Within r2SCAN+rVV10, Ni4Pd [Cm] is found to have a shear modulus of 92 GPa and a Young's modulus of 242 GPa. Within r2SCAN+U, YV2O5 [P2_1/c] is found to have a shear modulus of 80 GPa and a Young's modulus of 208 GPa. V3O4 [Fmmm] was studied in r2SCAN+U, where its shear modulus equals 120 GPa and its Young's modulus equals 299 GPa. B3NO6 [P1] was studied in r²SCAN, where its shear modulus equals 4 GPa and its Young's modulus equals 10 GPa. Within r2SCAN+rVV10, Cs2CoBr4 [Pnma] is found to have a shear modulus of 7 GPa and a Young's modulus of 18 GPa. Within r²SCAN, Ag3VO4 [P21212] is found to have a shear modulus of 10 GPa and a Young's modulus of 28 GPa. Mn3IrCu8Te2 [R-3m] was studied in r²SCAN, where its shear modulus equals 17 GPa and its Young's modulus equals 43 GPa. Li3CaTeI3 [Pm] was studied in r²SCAN, where its shear modulus equals 7 GPa and its Young's modulus equals 17 GPa. Within r²SCAN, Mo2Re2H3 [Pbam] is found to have a shear modulus of 194 GPa and a Young's modulus of 484 GPa. GeSi [R-3m] was studied in r2SCAN+rVV10, where its shear modulus equals 63 GPa and its Young's modulus equals 152 GPa. Ba4IrO7 [C2] was studied in r²SCAN, where its shear modulus equals 36 GPa and its Young's modulus equals 95 GPa. Within r²SCAN, Tb3Cr3Te4 [Pm] is found to have a shear modulus of 15 GPa and a Young's modulus of 41 GPa. Within r²SCAN, α-LiSiON is found to have a shear modulus of 90 GPa and a Young's modulus of 213 GPa. Within DFT-LDA, Ti5W [C2/m] is found to have a shear modulus of 34 GPa and a Young's modulus of 94 GPa. ZrAuGa [F-43m] was studied in r²SCAN, where its shear modulus equals 54 GPa and its Young's modulus equals 143 GPa. LiTi9Co2C9 [P4/mmm] was studied in r²SCAN, where its shear modulus equals 135 GPa and its Young's modulus equals 335 GPa.